First-principles data

compound  symmetry  system  functional  average DOS within approximately ±0.4 eV of the Fermi level [states/eV per atom]
GaPt6Y  P4/mmm  lithium-for-gallium substitution, 1 in 4  DFT (r2SCAN)  0.629
Ba3Ge2Te6  I4/mmm  -  MS-B86bl  0.241